Compound	Case	Functional	Remark	Sb 3d binding energy minus that of antimony substituting for silicon in charge state +1 [eV]
Si	complex of a substitutional Sb atom and a C interstitial defect, charge +1, atom: Sb with 4 Si at 2.57 to 2.69 Å, part of the defect	PBEsol ΔSCF on r2SCAN geometries	such values missed their lab check, which had only other elements; one k-point can split like atoms by about 0.3 eV	-0.07